nitrogen on the oxygen site with added hydrogen near the interface of a-SiO2 on a-InGaZnO4, 1.3 Å into the amorphous InGaZnO4 from interface 1 by HISS (remark: one site in one model; one charge is only metastable; the glass itself may hold the carrier; the passivant doesn't stay bonded at the defect; includes a wider rearrangement of the stack; an unsure charge correction; the same calculation in HSE06 missed its lab check) => E(+5/+4) − EV, with EV of amorphous InGaZnO4 3.64 eV
nitrogen on the oxygen site with added hydrogen near the interface of a-Al2O3 on a-InGaZnO4, 0.6 Å into the amorphous InGaZnO4 from interface 2 by HSE06 (remark: one site in one model; a metastable level; the glass itself may hold the carrier; the passivant doesn't stay bonded at the defect; this method missed its lab check) => E(+2/+1) − EV, with EV of amorphous InGaZnO4 2.00 eV, E(+1/0) − EV, with EV of amorphous InGaZnO4 0.92 eV
O interstitial near the amorphous HfO2/amorphous InGaZnO4 interface, 6.1 Å into the amorphous InGaZnO4 from interface 1, bonded to 1 In + 1 O + 1 Zn at charge 0, bonded to 3 Ga + 1 In at charge -2 by HISS (remark: one site in one model; a metastable level in HSE06; the glass itself may hold the carrier; the same calculation in HSE06 missed its lab check) => E(0/-1) − EV, with EV of amorphous InGaZnO4 3.29 eV